Calculated properties

With r²SCAN, we obtain for RuIn3 in P4_2/mnm a formation energy of -0.2 eV/atom.
With r²SCAN, we obtain for LiMgCuSn in F-43m (remark: doubtful: two programs disagree under PBEsol) a phonon-limited resistivity at 300 K of 14 μΩ cm.
With r²SCAN, we obtain for Ca2MgZnGa4Al2 in C222 a density of states within about 0.4 eV of the Fermi level of 0.219 states/eV per atom, a highest zone-centre vibration of the computed cell of 318.7 cm⁻¹ and an energy of mixing from CaMgGa2Al and CaZnGa2Al in the I-4m2 structure of 5.968 meV/atom.
With sX-LDA, we obtain for rhombohedral bismuth(III) selenide in R-3m (+1.2% uniaxial strain along [11-20]) a calculated smallest direct gap of 0.593 eV. As measured, unstrained Bi2Se3 (rhombohedral, R-3m) has a band gap of 0.3 eV (single crystal).
Calculations on V2Ti2CN in Pm with PBEsol (remark: doubtful: it relaxed to a cell whose proportions differ from the given one's by over 8%; without LO-TO splitting) yield a highest zone-center phonon frequency of 716 cm-1.
With HSE06, we obtain for Ca6MgCd3Ga2 in I4mm a volume of 28 Å³/atom.
With PBEsol, we obtain for Ru2Ga3 in I4/mmm (+0.75% uniaxial strain along [100]) a lowest optical phonon at the zone centre (negative if imaginary) of 109.3 cm⁻¹.
With N12, we obtain for KRhSSe in R3m (remark: without LO-TO splitting) a highest zone-center phonon frequency of 300 cm-1.
Calculations on Nb3CrC4 in Pm-3m (+2% biaxial strain in the (001) plane) with PBEsol yield a density of states within about 0.2 eV of the Fermi level of 0.362 states/eV per atom, a spin polarisation near the Fermi level of 2.07 %, a largest spin moment on one atom of 1.964 μB, an energy relative to the unstrained cell of 18.91 meV/atom and a mean in-plane stress, positive in tension of 13.66 GPa.
With r²SCAN, we obtain for chalcopyrite ZnSiP2 in I-42d (+0.5% biaxial strain in the (001) plane) a strain normal to the (001) plane of -0.454 %.
With PBEsol, we obtain for Sr2Li3Al4Si in P-4m2 (on the lattice of Sr2Zn3Al4Si) a density of states within about 0.2 eV of the Fermi level of 0.450 states/eV per atom.
Calculations on YSc2InN4 in Pmm2 (+2% biaxial strain in the (010) plane) with SCAN0 yield a calculated smallest direct gap of 2.736 eV.